Computed values

compound	symmetry	case	method	remark	result
Tl2ZnSiTe4	No. 121	-	DFT-r2SCAN	-	average volume per atom 31 Å³ per atom
Y6In2C	No. 225	-	DFT-PBEsol	-	formation enthalpy -0.5 eV atom⁻¹
WMoGeSi3	No. 99	Ga dopant on a Si site (next to 4 Ge, 1 Mo, 1 Si and 4 W), 1/12 substitution	DFT (LDA)	doubtful: it includes the strain energy of another functional's geometry	ΔE_sub 0.5 eV
Y2FeGa6	-	(111) surface slab, ≈15-Å-thick layer, indices in the ordered crystal's lattice basis	DFT-r2SCAN	-	total magnetic moment per atom 0.3 Bohr magnetons per atom
Cs5CuO2Te	No. 123	Zn dopant on a Cu site, 1/4 substitution	DFT-HSE06	doubtful: it includes the strain energy of another functional's geometry	ΔE_sub 0.3 eV
ScSH	No. 187	(11-20) surface plane, 5.2 Å thick film	r²SCAN+D3(BJ)-ATM	-	ionization potential 4.9 eV
La3Ga2Ge4	No. 12	-	PET-MAD-S 1.6 (machine-learned potential)	-	average volume per atom 24 Å³ per atom
In3BN4	No. 215	-	DFT-HSE06	-	calculated max. energy gap near EF 0.734 eV; calculated energy of the lowest unoccupied state relative to the highest occupied state 0.734 eV
Ti2Ag5	I4/mmm	(110) surface, 6.1 Å film	DFT-PBEsol	-	DOS within ~0.2 eV of EF 0.936 states/eV per atom
In2CoNiSb2	-	(11-20) surface slab, approx. thickness: 9 Å, orientation: {110} (parent cubic basis)	DFT-HSE06	-	DOS within ~0.2 eV of EF 0.392 states/eV per atom
HfPt4S2Se8	No. 8	2D form, layer number N = 1	r²SCAN+D3(BJ)	-	average distance from each atom to its closest neighbor 2.480 Å; thickness between the outermost atoms 3.268 Å; lattice parameter a 3.672 Å; unit cell dimension b 31.11 Å
Ag4Au4Ga2Sb	No. 12	-	DFT-PBEsol	-	formation enthalpy -0.1 eV atom⁻¹
CsRbTe3	No. 36	(110) surface plane, 20.5 Å thick film	DFT-PBEsol	-	electron affinity 3.3 eV
Co4NiAl5	No. 123	(110) surface plane, 6.0 Å thick film	DFT-HSE06	doubtful: it includes the strain energy of another functional's geometry	surface energy σ 2.3 J m-2
Pb2Cd2S3Te	No. 8	(010) surface plane, 4.1 Å thick film	GAM	-	electron affinity 2.8 eV
Na2LiCoH6	No. 164	(11-20) surface plane, 10.0 Å thick film	r²SCAN+rVV10	-	ionization potential 4.5 eV
ZrMoSeTe3	No. 156	neutral vacant Mo site, 24-atom supercell	MGGAC	-	DOS within ~0.4 eV of EF 0.539 states/eV per atom
Ti2GaC	R3m	-	DFT (LDA)	-	DOS within ~0.4 eV of EF 0.432 states/eV per atom
Mo3Cr13	No. 38	Fe dopant on a Cr site (site 3 of 7), 1/26 substitution	DFT-r2SCAN	doubtful	DOS within ~0.4 eV of EF 0.334 states/eV per atom; DOS spin polarization near EF 9.24 %; total spin magnetic moment of the cell 2.071 μ_B; largest atomic spin magnetic moment 3.091 μ_B
Eu3Bi2S4F4	No. 139	2D form, layer number N = 1	HSE06+D3(BJ)	doubtful	DOS within ~0.2 eV of EF 0.395 states/eV per atom
HfTaSe	No. 129	neutral vacant Hf site, 24-atom supercell	r²SCAN+D3(BJ)	-	avg. 1NN radial relaxation around the defect (+ outward, − inward) -0.099 Å; largest displacement magnitude among host-lattice atoms 0.136 Å
AsSe2	No. 12	2D form, number of layers: 3	vdW-DF2	-	mh* (harmonic average over directions) 0.300 m₀
TiPd4Ni3Ge4	No. 111	-	HISS	-	calculated energy gap 0.0 eV
Pb5S3Se2	No. 12	-	DFT-HSE06	-	calculated max. energy gap near EF 0.824 eV; calculated energy of the lowest unoccupied state relative to the highest occupied state 0.824 eV
CuGa2AsSe2	No. 36	(010) surface plane, 10.3 Å thick film	DFT-HSE06	-	surface energy σ 0.3 J m-2
Hf2ZrTiS8	P3m1	neutral Zr-on-Hf antisite (site 1 of 2), 36-atom cell	HISS	-	calculated max. energy gap near EF 1.604 eV; calculated energy of the lowest unoccupied state relative to the highest occupied state 1.604 eV
Cr2Rh2C	-	(10-11) film, about 9 Å thick (on the ordered crystal's own axes), with Fe for the outermost Cr	DFT-r2SCAN	doubtful	DOS within ~0.2 eV of EF 0.853 states/eV per atom; DOS spin polarization near EF 7.15 %; largest atomic spin magnetic moment 2.627 μ_B
Co2Ni	I4/mmm	-	MS1	-	total magnetic moment per atom 1.4 Bohr magnetons per atom
ScPtNiGa	No. 186	-	DFT-HSE06	-	DOS within ~0.2 eV of EF 0.536 states/eV per atom
MnCuZn6	No. 123	Fe dopant on a Mn site, 1/4 substitution	DFT-PBEsol	doubtful: it relaxed to a cell whose proportions differ from the given one's by over 8%	DOS within ~0.4 eV of EF 0.425 states/eV per atom; DOS spin polarization near EF -35.90 %; total spin magnetic moment of the cell 10.57 μ_B; largest atomic spin magnetic moment 2.945 μ_B
GeBiSbTe4	P2	neutral Sb interstitial, 28-atom cell	DFT-PBEsol	-	DOS within ~0.4 eV of EF 0.351 states/eV per atom
BaMg2Si2	No. 139	Li dopant on a Mg site, 1/10 substitution	OFR2	-	DOS within ~0.4 eV of EF 0.248 states/eV per atom